DFT results

ordered Sn0.25Si0.75 (space group Cm), neutral Si_Sn defect, 40-atom supercell, Sn-rich conditions; DFT-PBEsol (remark: doubtful: the cell isn't fully relaxed); formation energy -0.59 eV
Be4CoAl (space group F-43m), neutral Be_Al defect, 48-atom host supercell, chemical potentials taken from the elemental phases; DFT (r2SCAN); formation energy 1.11 eV
BaAuIn2Si (space group I4mm), neutral Si vacancy, 25-atom cell, from the pure elements; PET-OMat-S (machine-learned potential); formation energy 0.85 eV
Y2AgGa9 (space group P4/mmm), neutral V_Y defect, 24-atom host supercell, chemical potentials taken from the elemental phases; DFT (r2SCAN); formation energy 2.81 eV
Tl2MnCl2Br4 (space group I4/mmm), neutral Cl-on-Mn antisite, 36-atom cell, from the pure elements; r2SCAN+rVV10 (remark: doubtful: the cell's symmetry or starting geometry may have kept it from a lower structure); formation energy 7.05 eV
LiZnBO3 (space group P-1), neutral Li_i defect, 48-atom host supercell, chemical potentials taken from the elemental phases; r2SCAN+D3(BJ); formation energy 1.01 eV
ScSeS (space group P-1), neutral V_S defect, 36-atom host supercell, chemical potentials taken from the elemental phases; DFT-PBEsol; formation energy 1.85 eV
Ti6PtNiSi8 (space group Pm), neutral V_Ti defect (site 2 of 6), 32-atom host supercell, chemical potentials taken from the elemental phases; SCAN+rVV10 (remark: doubtful: it includes the strain energy of another functional's geometry); formation energy 2.93 eV
Sr2Au4ZnGe3 (space group P-4m2), neutral V_Ge defect (5-fold site), 30-atom host supercell, chemical potentials taken from the elemental phases; r2SCAN+D3(BJ)-ATM (remark: doubtful: it includes the strain energy of another functional's geometry); formation energy 1.15 eV
CaH2F4 (space group Fddd), neutral F vacancy, 28-atom cell, from the pure elements; WC; formation energy 6.65 eV
Ca2Pt3PdSi4 (space group C222), neutral Si_i defect, 30-atom host supercell, chemical potentials taken from the elemental phases; SG4 (remark: doubtful: it includes the strain energy of another functional's geometry); formation energy 1.71 eV
In2Ga2As3Sb (space group Pmm2), neutral Sb-on-Ga antisite (next to 2 As and 2 Sb), 32-atom cell, from the pure elements; DFT-PBEsol; formation energy 1.52 eV
Y4As3Te (space group P6_3/mmc), neutral V_As defect (site 2 of 2), 48-atom host supercell, chemical potentials taken from the elemental phases; DFT-PBEsol; formation energy 3.90 eV
ZrCoCu4 (space group F-43m), neutral V_Co defect, 24-atom host supercell, chemical potentials taken from the elemental phases; DFT-PBEsol; formation energy 1.22 eV
CdHg5Te6 (space group P3m1), neutral Hg_Te defect (site 3 of 6), 36-atom host supercell, chemical potentials taken from the elemental phases; DFT-PBEsol (remark: doubtful); formation energy 1.50 eV
Hf5S6Se2Te2 (space group Cm), neutral V_S defect (site 3 of 6), 30-atom host supercell, chemical potentials taken from the elemental phases; vdW-DF2 (remark: doubtful: it includes the strain energy of another functional's geometry); formation energy 4.10 eV
ordered Sn0.2Si0.8 (space group Imma), neutral Si_i defect, 50-atom supercell, Si-rich conditions; DFT-PBEsol (remark: doubtful: it relaxed to a cell whose proportions differ from the given one's by over 8%); formation energy 2.61 eV
Sr2CoPtN (space group P4/mmm), neutral Sr-on-Pt antisite, 30-atom cell, from the pure elements; DFT (r2SCAN); formation energy 2.19 eV
Hg5O4Br2 (space group Ibam), neutral Br_Hg defect (site 3 of 3), 44-atom host supercell, chemical potentials taken from the elemental phases; SCAN+rVV10 (remark: doubtful: it includes the strain energy of another functional's geometry); formation energy 1.58 eV
AlBiO4 (space group Cmmm, orthorhombic), neutral aluminum on the bismuth site, relative to the pure elements, supercell of 24 atoms; PBEsol+D3(BJ) (remark: doubtful: it includes the strain energy of another functional's geometry); formation energy -3.45 eV
H4MnO2Br2 (space group C2/m), neutral V_Br defect, 36-atom host supercell, chemical potentials taken from the elemental phases; DFT-PBEsol (remark: not the ground state); formation energy 3.22 eV
Ga3N2P (space group P3m1), neutral V_Ga defect (next to 1 N), 24-atom host supercell, chemical potentials taken from the elemental phases; r2SCAN+D3(BJ); formation energy 1.75 eV
ZrNi2Zn3 (space group P6/mmm), neutral V_Zr defect, 36-atom host supercell, chemical potentials taken from the elemental phases; MACE-MPA-0 (machine-learned potential); formation energy 3.51 eV
SrY3Zn4 (space group P4/mmm), neutral H_i defect, 32-atom host supercell, chemical potentials taken from the elemental phases; DFT (r2SCAN); formation energy -0.35 eV